* trigonal PtSn₂ [P31m]: SevenNet-l3i5 (machine-learned potential) formation enthalpy -0.36 eV atom⁻¹
* tetragonal SrCaS₂ [P4/mmm]: DFT-PBEsol C13 20.38 GPa, C33 130.3 GPa, C44 29.16 GPa, ν_VRH 0.230, longitudinal wave velocity of the polycrystalline aggregate 5.749 km/s, transverse wave speed cT in a polycrystalline solid 3.406 km/s